First-principles data

Calculations on Al2BN3 [Amm2] with rVV10 (remark: doubtful: the cell and its end members may not have kept one structure) yield a mixing energy relative to BN and AlN in the P-6m2 structure of 109.6 meV/atom.